DFT results

## RuCu7 (Fm-3m)
DFT-PBEsol results
mean density of states in a window of roughly ±0.2 eV centred on EF: 0.690 states/eV per atom
Voigt–Reuss–Hill shear modulus: 57.27 GPa
VRH Young's modulus: 155.8 GPa
elastic tensor component C11: 221.6 GPa
elastic tensor component C12: 167.3 GPa
elastic tensor component C44: 93.95 GPa